Simulation summary

harmonic transition-state theory on r2SCAN+rVV10//rev-vdW-DF2 gives the reaction CH2CH* → CH2* + CH* on Si/Ti-terminated Ti5Si3(0001) (remark: the same calculation in rev-vdW-DF2 missed its lab check on barriers; run without spin, with rev-vdW-DF2's change with spin added; the program warned about an electronic state) a log10 of the rate constant of the forward reaction in s⁻¹ at 200 °C of 1.8, a log10 of the rate constant of the forward reaction in s⁻¹ at 300 °C of 3.8, a log10 of the rate constant of the forward reaction in s⁻¹ at 400 °C of 5.2 and a log10 of the reverse rate constant in s⁻¹ at 300 °C, per site at unit coverages of -2.3.
harmonic transition-state theory on RPBE//rev-vdW-DF2 predicts that the reaction TaCp(NH)* → Ta(Cp)* + NH* on N-terminated ε-TaN(10-11) (remark: no saddle was found on the path) has a log10 of the rate constant of the forward reaction in s⁻¹ at 200 °C of 9.1, a log10 of the rate constant of the forward reaction in s⁻¹ at 300 °C of 9.9, a log10 of the rate constant of the forward reaction in s⁻¹ at 400 °C of 10.5 and a log10 of the reverse rate constant in s⁻¹ at 300 °C, per site at unit coverages of 8.9.
harmonic transition-state theory on RPBE//rev-vdW-DF2 predicts that the dissociation of adsorbed CF₃ into adsorbed CF₂ and F on Ir(100) has a log10 of the rate constant of the forward reaction in s⁻¹ at 200 °C of 8.9, a log10 of the rate constant of the forward reaction in s⁻¹ at 300 °C of 9.6, a log10 of the rate constant of the forward reaction in s⁻¹ at 400 °C of 10.0 and a log10 of the reverse rate constant in s⁻¹ at 300 °C, per site at unit coverages of 7.7.
harmonic transition-state theory on rev-vdW-DF2 gives the dissociation of adsorbed SiF₃CH₃ into adsorbed SiF₂CH₃ and F on Pt(111) (remark: this method missed its lab check on barriers) a log10 of the rate constant of the forward reaction in s⁻¹ at 200 °C of -0.9, a log10 of the rate constant of the forward reaction in s⁻¹ at 300 °C of 1.4, a log10 of the rate constant of the forward reaction in s⁻¹ at 400 °C of 3.0, a log10 of the reverse rate constant in s⁻¹ at 300 °C, per site at unit coverages of 11.5 and a log10 of the reaction probability per gas-surface collision at 300 °C of -11.7.
harmonic transition-state theory on rev-vdW-DF2 predicts that the reaction NH3* → NH2* + H* on Al/Ru-terminated RuAl(110) (remark: this method missed its lab check on barriers) has a log10 of the rate constant of the forward reaction in s⁻¹ at 200 °C of 1.7, a log10 of the rate constant of the forward reaction in s⁻¹ at 300 °C of 3.5, a log10 of the rate constant of the forward reaction in s⁻¹ at 400 °C of 4.7, a log10 of the reverse rate constant in s⁻¹ at 300 °C, per site at unit coverages of 1.6 and a log10 of the reaction probability per gas-surface collision at 300 °C of -3.1.
harmonic transition-state theory on r2SCAN+rVV10//rev-vdW-DF2 gives the reaction Si₃H₈* → SiH₃SiH₂SiH₂* + H* on Si-terminated CoSi₂(111) precovered with 1.8 PF₃ per nm² (A = 1.12 nm²) (remark: the same calculation in rev-vdW-DF2 missed its lab check on clean surfaces' barriers) a log10 of the rate constant of the forward reaction in s⁻¹ at 200 °C of 8.3, a log10 of the rate constant of the forward reaction in s⁻¹ at 300 °C of 8.9, a log10 of the rate constant of the forward reaction in s⁻¹ at 400 °C of 9.4, a log10 of the reverse rate constant in s⁻¹ at 300 °C, per site at unit coverages of -1.0 and a log10 of the reactive sticking probability at 300 °C, assuming no blocking by the layer of -2.8.
harmonic transition-state theory on optB88-vdW//rev-vdW-DF2 predicts that the reaction AlH3(N(CH3)3)* → AlH3* + N(CH3)3* on Al-terminated Al3Ti(110) precovered with 17.9 Ti per nm² (A = 1.4 nm²) (remark: the same calculation in rev-vdW-DF2 missed its lab check on clean surfaces' barriers; the program warned about an electronic state; an adsorbed state may be short-lived; it may split as it lands; the surface itself rearranges; may be too fast, as any rise to the separated fragments isn't counted; further bonds break past the saddle) has a log10 of the rate constant of the forward reaction in s⁻¹ at 200 °C of 5.8, a log10 of the rate constant of the forward reaction in s⁻¹ at 300 °C of 7.3 and a log10 of the rate constant of the forward reaction in s⁻¹ at 400 °C of 8.3.
harmonic transition-state theory on optB88-vdW//rev-vdW-DF2 predicts that the reaction NiCp(NO)* → Ni(NO)* + (Cp)* on Al/Ni-terminated NiAl(110) precovered with 10.7 H per nm² (A = 0.94 nm²) (remark: the same calculation in rev-vdW-DF2 missed its lab check on clean surfaces' barriers; the layer rearranges into a higher form than its reference, and a lower one may exist; the barrier may be too high, as the path starts above the reactants' lowest state; the saddle has no imaginary mode on a rigid slab; may be too fast, as any rise to the separated fragments isn't counted) has a log10 of the rate constant of the forward reaction in s⁻¹ at 200 °C of -21.1, a log10 of the rate constant of the forward reaction in s⁻¹ at 300 °C of -15.2 and a log10 of the rate constant of the forward reaction in s⁻¹ at 400 °C of -11.0.
harmonic transition-state theory on rev-vdW-DF2 predicts that SiFI* dissociation to SiI* and F* on Mo/Si-terminated t-MoSi₂(110) (remark: this method missed its lab check on barriers; only an estimate, as no saddle converged) has a log10 of the rate constant of the forward reaction in s⁻¹ at 200 °C of 2.3, a log10 of the rate constant of the forward reaction in s⁻¹ at 300 °C of 4.1, a log10 of the rate constant of the forward reaction in s⁻¹ at 400 °C of 5.4 and a log10 of the reverse rate constant in s⁻¹ at 300 °C, per site at unit coverages of 6.2.
harmonic transition-state theory on r2SCAN+rVV10//rev-vdW-DF2 predicts that the reaction Ni(iPr-amd)2* → Ni(CH3CH(CH3)NC(CH2)NCH(CH3)CH3)(iPr-amd)* + H* on Ni/Si-terminated NiSi(111) precovered with 1.3 N(CH3)2 per nm² (1.54 nm² cell, iPr-amd: N,N'-diisopropylacetamidinate) (remark: the same calculation in rev-vdW-DF2 missed its lab check on clean surfaces' barriers; the layer rearranges into a higher form than its reference, and a lower one may exist; may be too fast, as any rise to the separated fragments isn't counted) has a log10 of the rate constant of the forward reaction in s⁻¹ at 200 °C of 1.6, a log10 of the rate constant of the forward reaction in s⁻¹ at 300 °C of 3.5 and a log10 of the rate constant of the forward reaction in s⁻¹ at 400 °C of 4.8.
harmonic transition-state theory on r2SCAN+rVV10//rev-vdW-DF2 predicts that Al(C₂H₅)₃* → Al(C₂H₅)₂* + C₂H₅* on the (001) face of θ-CuAl₂, Al-terminated, with 1.1 hfac nm⁻² preadsorbed (1.83 nm² cell, hfac: hexafluoroacetylacetonate) (remark: the same calculation in rev-vdW-DF2 missed its lab check on clean surfaces' barriers; the surface itself rearranges; may be too fast, as any rise to the separated fragments isn't counted) has a log10 of the rate constant of the forward reaction in s⁻¹ at 200 °C of 8.8, a log10 of the rate constant of the forward reaction in s⁻¹ at 300 °C of 9.3, a log10 of the rate constant of the forward reaction in s⁻¹ at 400 °C of 9.7 and a log10 of the reactive sticking probability at 300 °C, assuming no blocking by the layer of 0.0.
harmonic transition-state theory on RPBE//rev-vdW-DF2 predicts that the reaction Si3H8* → SiH3SiHSiH3* + H* on Si-terminated MnP-type RhSi(011) (axes b < a < c) precovered with 12.6 Si per nm² (1.58 nm² cell) (remark: the search may have missed a lower arrangement of the layer; the reactant is unbound in this method, so this means little) has a log10 of the rate constant of the forward reaction in s⁻¹ at 200 °C of 9.2, a log10 of the rate constant of the forward reaction in s⁻¹ at 300 °C of 9.7 and a log10 of the rate constant of the forward reaction in s⁻¹ at 400 °C of 10.0.
harmonic transition-state theory on RPBE//rev-vdW-DF2 gives Si₃H₈(ads) → SiH₃SiH₂SiH₂(ads) + H(ads) on TiSi₂(111) (C54 phase, Si termination, F precoverage 15.4 nm⁻²) (A = 1.36 nm²) (remark: the surface itself rearranges; the layer rearranges into a lower form than its reference; an adsorbed state may be short-lived; it may split as it lands; the layer has a lower arrangement that the search missed; counts from the reactant's rearranged layer; may include a further rebuilding of the surface; the reactant is unbound in this method, so this means little) a log10 of the rate constant of the forward reaction in s⁻¹ at 200 °C of -12.1, a log10 of the rate constant of the forward reaction in s⁻¹ at 300 °C of -8.0 and a log10 of the rate constant of the forward reaction in s⁻¹ at 400 °C of -5.1.
harmonic transition-state theory on RPBE//rev-vdW-DF2 gives CH₃CH₂I* dissociation to C₂H₅* + I* on I/Rh(111) with an initial coverage of 5.0 I atoms/nm² (A = 1.01 nm²) (remark: the reactant is unbound in this method, so this means little) a log10 of the rate constant of the forward reaction in s⁻¹ at 200 °C of 2.7, a log10 of the rate constant of the forward reaction in s⁻¹ at 300 °C of 4.6 and a log10 of the rate constant of the forward reaction in s⁻¹ at 400 °C of 5.9.
harmonic transition-state theory on RPBE//rev-vdW-DF2 predicts that the reaction MoOCl4* + B* → MoOCl3* + BCl* on Mo(321) precovered with 16.2 B per nm² (1.11 nm² cell) (remark: it may split as it lands; the surface itself rearranges; the search may have missed a lower arrangement of the layer; may be too fast, as any rise to the separated fragments isn't counted) has a log10 of the forward rate constant in s⁻¹ at 200 °C, per site at unit coverages of -1.1, a log10 of the forward rate constant in s⁻¹ at 300 °C, per site at unit coverages of 1.3 and a log10 of the forward rate constant in s⁻¹ at 400 °C, per site at unit coverages of 3.0.
harmonic transition-state theory on RPBE//rev-vdW-DF2 gives CCCC(CF₂)O* dissociating to CCCC(CF)O* + F* on Al/Cu-terminated η2-CuAl(001) (b < c < a) (remark: the saddle has no imaginary mode on a rigid slab; the saddle is mainly another motion than the bond's breaking) a log10 of the rate constant of the forward reaction in s⁻¹ at 200 °C of 9.0, a log10 of the rate constant of the forward reaction in s⁻¹ at 300 °C of 9.6 and a log10 of the rate constant of the forward reaction in s⁻¹ at 400 °C of 10.0.
harmonic transition-state theory on r2SCAN+rVV10//rev-vdW-DF2 predicts that the reaction Hf(N(CH3)2)(NH3)(Cp)* → Hf(N(CH3)2)(Cp)* + NH3* on Hf/N-terminated HfN(100) (remark: the same calculation in rev-vdW-DF2 missed its lab check on barriers) has a log10 of the rate constant of the forward reaction in s⁻¹ at 200 °C of 9.6, a log10 of the rate constant of the forward reaction in s⁻¹ at 300 °C of 10.2, a log10 of the rate constant of the forward reaction in s⁻¹ at 400 °C of 10.7 and a log10 of the reverse rate constant in s⁻¹ at 300 °C, per site at unit coverages of 1.5.
harmonic transition-state theory on r2SCAN+rVV10//rev-vdW-DF2 predicts that surface reaction Al(CH₃)BrCl* → AlBrCl* + CH₃* over Al-terminated D0_23-ZrAl₃(110) (remark: the same calculation in rev-vdW-DF2 missed its lab check on barriers) has a log10 of the rate constant of the forward reaction in s⁻¹ at 200 °C of 8.9, a log10 of the rate constant of the forward reaction in s⁻¹ at 300 °C of 9.4, a log10 of the rate constant of the forward reaction in s⁻¹ at 400 °C of 9.9, a log10 of the reverse rate constant in s⁻¹ at 300 °C, per site at unit coverages of 12.2 and a log10 of the reaction probability per gas-surface collision at 300 °C of 0.0.
harmonic transition-state theory on r2SCAN+rVV10//rev-vdW-DF2 gives the reaction ScBr3* → ScBr2* + Br* on Al/Sc-terminated Al3Sc(111) precovered with 10.3 Sc per nm² (1.16 nm² cell) (remark: the same calculation in rev-vdW-DF2 missed its lab check on clean surfaces' barriers; may include the slab's own magnetism; an adsorbed state may be short-lived; it may split as it lands; may be too fast, as any rise to the separated fragments isn't counted) a log10 of the rate constant of the forward reaction in s⁻¹ at 200 °C of 9.6, a log10 of the rate constant of the forward reaction in s⁻¹ at 300 °C of 10.1 and a log10 of the rate constant of the forward reaction in s⁻¹ at 400 °C of 10.4.
harmonic transition-state theory on rev-vdW-DF2 gives the elementary step HCO* + * → CH* + O* on Ni₂Al₃(101̄1) with Al termination (remark: this method missed its lab check on barriers) a log10 of the rate constant of the forward reaction in s⁻¹ at 200 °C of 6.2, a log10 of the rate constant of the forward reaction in s⁻¹ at 300 °C of 7.5, a log10 of the rate constant of the forward reaction in s⁻¹ at 400 °C of 8.4 and a log10 of the reverse rate constant in s⁻¹ at 300 °C, per site at unit coverages of -10.6.
harmonic transition-state theory on RPBE//rev-vdW-DF2 gives the reaction Ru(CH2CHCHCH2)(PhEt)* → Ru(CH2CHCHCH2)* + PhEt* on Ru(10-11) (PhEt: ethylbenzene) (remark: an adsorbate's ring lies on the surface, and has nearly left its metal) a log10 of the rate constant of the forward reaction in s⁻¹ at 200 °C of 9.4, a log10 of the rate constant of the forward reaction in s⁻¹ at 300 °C of 9.9 and a log10 of the rate constant of the forward reaction in s⁻¹ at 400 °C of 10.3.
harmonic transition-state theory on rev-vdW-DF2 gives the reaction HfBr4* + SiH3* → HfBr3* + SiH3Br* on Si-terminated HfSi(210) (axes b < c < a) (remark: this method missed its lab check on barriers; close to its periodic image, so may depend on the cell's size; a lower minimum lies just before the saddle) a log10 of the forward rate constant in s⁻¹ at 200 °C, per site at unit coverages of -1.8, a log10 of the forward rate constant in s⁻¹ at 300 °C, per site at unit coverages of 0.8 and a log10 of the forward rate constant in s⁻¹ at 400 °C, per site at unit coverages of 2.7.
harmonic transition-state theory on RPBE//rev-vdW-DF2 gives the reaction AlH3(N(CH3)3)* → AlH3* + N(CH3)3* on Al/Rh-terminated RhAl(110) precovered with 3.0 PF3 per nm² (A = 1.01 nm²) (remark: no saddle, and the path may rise further; may be too fast, as any rise to the separated fragments isn't counted) a log10 of the rate constant of the forward reaction in s⁻¹ at 200 °C of 7.7, a log10 of the rate constant of the forward reaction in s⁻¹ at 300 °C of 9.0, a log10 of the rate constant of the forward reaction in s⁻¹ at 400 °C of 9.8 and a log10 of the reactive sticking probability at 300 °C, assuming no blocking by the layer of 0.0.
harmonic transition-state theory on rev-vdW-DF2 predicts that the reaction HCl* + O* → OH* + Cl* on Mo/N-terminated β-Mo2N(001) (remark: this method missed its lab check on barriers; no saddle, as the path falls straight to the products) has a log10 of the forward rate constant in s⁻¹ at 200 °C, per site at unit coverages of 11.1, a log10 of the forward rate constant in s⁻¹ at 300 °C, per site at unit coverages of 11.2, a log10 of the forward rate constant in s⁻¹ at 400 °C, per site at unit coverages of 11.2 and a log10 of the reverse rate constant in s⁻¹ at 300 °C, per site at unit coverages of -1.0.